Simulation summary

crystal  space group  theory  remark  energy of mixing from SrMg2 and CaMg2 in the P63/mmc structure [meV/atom]
Sr-Ca-Mg compound Sr3CaMg8  P3m1  r2SCAN meta-GGA  doubtful: it includes the strain energy of another functional's geometry  3.014